formula & system & method & remark & ²H quadrupole coupling constant C_Q [MHz] & η (EFG) \\
\hline
InGaZnO4 (amorphous, quench rate = 270 K/ps) & H atom (of a hydroxyl; nearest O at 0.971 and 2.51 Å; its O has Ga at 1.90 Å (which has 4 O), In at 2.30 Å (6 O)) at interstitial H (charge -1; as a hydroxyl; nearest metals Ga at 2.4 Å, In at 2.6 Å, In at 2.6 Å, Zn at 3.0 Å and Ga at 3.2 Å) & HSE06 on r2SCAN geometries & such values missed their lab check, which had only other elements; a learned potential made the glass; it may ionize in a larger cell; metals trap two of the electrons, and in HSE06 such forms are almost never as stable as charge +1; includes a lasting rearrangement of the glass & 0.284 & 0.04 \\